First-principles data

Within r2SCAN, HfZr2Ni4Bi2Sb2 (I-42m, no. 121) (at 600 kelvin) is found to have a frequency at which the normalised accumulated lattice thermal conductivity for 100 nm crystallites reaches 50% of 58 cm^-1 and a frequency at which the normalised accumulated lattice thermal conductivity for 100 nm crystallites reaches 90% of 139 cm^-1.